{"compound": "isolated neutral Cl–Os atom pair", "system": "lowest electronic state found", "method": "scalar-relativistic r²SCAN", "highest occupied orbital energy (0.7 Å apart) [eV]": -6.17, "highest occupied orbital energy (0.8 Å apart) [eV]": -5.26, "highest occupied orbital energy (0.9 Å apart) [eV]": -4.52, "highest occupied orbital energy (1 Å apart) [eV]": -5.47, "highest occupied orbital energy (1.1 Å apart) [eV]": -4.75, "highest occupied orbital energy (1.2 Å apart) [eV]": -4.50}